DFT results

## Sr2TiRuO6 [I4/m], uniaxially strained by +1.5% along [001]
r2SCAN results
electronic density of states near the Fermi level (within about 0.2 eV): 0.214 states/eV per atom
spin polarisation of the electronic states near the Fermi level: -100 %
maximum local spin moment: 1.464 μB
E(ε) − E(0): 1.963 meV per atom
uniaxial stress σ (positive in tension): 3.678 GPa

## Ge2BiScO5 [P3m1]
SCAN results
electronic density of states near the Fermi level (within about 0.2 eV): 0.218 states/eV per atom

## Ta2Rh [I4/mcm]
PBEsol results
electronic density of states near the Fermi level (within about 0.2 eV): 0.699 states/eV per atom

## hafnium monosilicide (HfSi) [Cmmm], at the lattice parameters of TiSi
r2SCAN results
electronic density of states near the Fermi level (within about 0.2 eV): 0.310 states/eV per atom